{"formula": "SrZnSn₂O₆", "sg": "R3, rhombohedral", "xc": "DFT (PBE)", "remark": "doubtful", "hole effective mass (harmonic mean over directions) [mₑ]": 3.435}
{"formula": "RbF", "sg": "Fm3̄m, cubic", "case": "uniaxial strain ε = -1% along [110]", "xc": "DFT-LDA", "strain energy per atom [meV/atom]": 0.267, "applied uniaxial stress (σ > 0 for tension) [GPa]": -0.335}
{"formula": "LiAlTe₂", "sg": "R3̄m, rhombohedral", "xc": "PET-OMat-S (machine-learned potential)", "isotropic shear modulus μ (Hill approximation) [GPa]": 20.35, "VRH-averaged elastic modulus E [GPa]": 51.01, "elastic stiffness coefficient c11 [GPa]": 77.26, "elastic stiffness coefficient c12 [GPa]": 23.83, "elastic stiffness coefficient c13 [GPa]": 15.77, "elastic stiffness coefficient c33 [GPa]": 52.62}
{"formula": "VHfF₇", "sg": "P2₁, monoclinic", "xc": "PBE+U", "mean atomic volume [Å³/atom]": 15}
{"formula": "Ta₂CN", "sg": "P4/mmm, tetragonal", "xc": "DFT (PBEsol)", "remark": "without LO-TO splitting", "ω_max(Γ) [cm⁻¹]": 582}
{"formula": "Rb₆BiAs", "sg": "P4/mmm, tetragonal", "case": "under 4.5 GPa pressure", "xc": "PBE+D3(BJ)", "mean atomic volume [Å³/atom]": 33}
{"formula": "AgAuMn2As2", "sg": "P-4m2", "xc": "SevenNet-l3i5 (machine-learned potential)", "elastic stiffness coefficient c11 [GPa]": 99.22, "elastic stiffness coefficient c12 [GPa]": 125.3, "elastic stiffness coefficient c13 [GPa]": 67.37, "elastic stiffness coefficient c33 [GPa]": 82.64, "elastic stiffness coefficient c44 [GPa]": 2.02}
{"formula": "EuGaAl₃", "sg": "I4̄m2, tetragonal", "case": "+1% equibiaxial strain in (001)", "xc": "DFT (PBEsol)", "mean atomic volume [Å³/atom]": 21}